| Crystal | Case | Theory | Remark | Ta 4f7/2 binding energy shift relative to the substrate peak [eV] |
|---|---|---|---|---|
| TaN(100) (cubic, clean, distorted) | surface Ta atom (bonded to 5 N, and to Cl of the adsorbate; 0.7 Å below the adsorbate-free surface's top heavy atom; one of 2 alike) beside intact adsorbed MoO2Cl2, adsorption density 0.65 nm⁻² | PBEsol ΔSCF on r2SCAN+rVV10 geometries | its lab check passed, but had no case like this; the thin slab distorts; the surface is metastable, as it has a lower form; the slab is probably too thin, so it may be 0.4 eV off | 0.04 |